Simulation summary

ordered Zr0.25Ti0.75Si0.75Ge0.25 in No. 6 by revTPSS -> D(E) averaged from about 0.2 eV below to about 0.2 eV above EF 0.377 states/eV per atom
Pu2Rh2In in No. 127 by DFT (r2SCAN) -> D(E) averaged from about 0.2 eV below to about 0.2 eV above EF 1.230 states/eV per atom, spin polarisation of the electronic states near the Fermi level 65.22 %, largest local magnetic moment (spin contribution) 4.674 μB
NpFe2 in No. 227 by DFT-PBEsol -> D(E) averaged from about 0.2 eV below to about 0.2 eV above EF 2.178 states/eV per atom, spin polarisation of the electronic states near the Fermi level -22.01 %, largest local magnetic moment (spin contribution) 0.415 μB; vs experiment: ordered moment = 1.05 μB (Laves phase, polycrystal, for Fe, 5 K, neutron diffraction)
TiNiGa in No. 189 by DFT-PBEsol -> D(E) averaged from about 0.2 eV below to about 0.2 eV above EF 0.652 states/eV per atom